DFT results

| Crystal | Space group | System | Method | Remark | Isotropic ⁶⁹Ga hyperfine coupling a [MHz] | Axial ⁶⁹Ga hyperfine coupling b (A∥ = a + 2b) [MHz] |
|---|---|---|---|---|---|---|
| hexagonal gallium mononitride | - | (Mn(Ga)–Cd(Ga)) defect complex, charge 0, spin 3/2, about Cs symmetry, nucleus: Ga with 4 N at 1.93 to 2.00 Å, 3.17 Å from the atom with the most spin | r²SCAN on HSE06 geometries | the isotropic part lacks core polarization; in a test radical the isotropic part was over 25% off the all-electron value | 18.9 | 0.93 |
| zinc-blende GaAs | F-43m | Ga on As's site next to Ga on As's site, charge 0, spin 1, about Cs symmetry, nucleus: Ga with 4 Ga at 2.40 to 2.57 Å, part of the defect and with the most spin, mean of 2 alike | r²SCAN on HSE06 geometries | the ground state is unsure; the isotropic part lacks core polarization; in a test radical the isotropic part was over 25% off the all-electron value | -60.3 | 39.1 |